compound	symmetry	case	method	remark	result
O40 Pb24 Ti7 Zr1	P1	-	r²SCANh	-	computed band gap in the presence of spin-orbit coupling 3.45 eV; ρ_calc 7.65 g/cm³; energy relative to competing phases 48 meV/atom
Ca3 Ga1 N3	P63/m	neutral vacant nitrogen site (Va_N)	DFT (r2SCAN)	unsure	net moment change per monovacancy (ΔM_vac) 0.00 Bohr magnetons
C16 Cr1 Ta8 Zr7	P-1	-	DFT (r2SCAN)	-	largest atomic magnetic moment 2.38 Bohr magnetons; magnetization 0.00 T; abs((N_↑ − N_↓)/(N_↑ + N_↓)) at EF 0.00 %; energy advantage of parallel spin alignment over the best alternative arrangement -10 meV per magnetic atom
K2NiF4-type barium orthostannate	-	-	hybrid DFT (HSE06)	-	computed smallest valence-to-conduction band separation at the same k-point 4.82 eV
rock salt niobium carbide	Fm-3m	(1 0 0)-oriented surface	the study of adsorption in HSE06 (starting from r²SCAN's structures)	-	Ead of H using HSE06 0.321 eV
As1 Ge3 Li1 Te5	Cm	(1 0 1)-oriented surface	r²SCAN+rVV10	-	γ_surf 0.38 J m-2
Hf2CuGa3	Cm	-	r²SCAN+rVV10	-	B0 139 GPa
Nd3SbO7	Cmcm	-	DFT (r2SCAN)	-	heat of formation -3.10 eV/atom